DFT results

* CH3CH(CH3)OH adsorbed on Mo(110) precovered with 1.1 PhMe per nm², A = 1.75 nm²: optB88-vdW//rev-vdW-DF2 (remark: the same calculation in rev-vdW-DF2 missed its lab check on clean surfaces) Ead (negative = bound) -0.99 eV
* CH₃CH₂I adsorbate on Ru(0001) with a preadsorbed Me-amd density of 3.1 nm⁻², 1.59 nm² cell, Me-amd: N,N'-dimethylacetamidinate: RPBE//rev-vdW-DF2 (remark: the same calculation in rev-vdW-DF2 missed its lab check on clean surfaces) Ead (negative = bound) 1.46 eV
* Rh(C2H4)2(acac) adsorbed on Rh(211) precovered with 7.9 NH per nm², 1.78 nm² cell, acac: acetylacetonate: optB88-vdW//rev-vdW-DF2 (remark: the same calculation in rev-vdW-DF2 missed its lab check on clean surfaces) Ead (negative = bound) -1.45 eV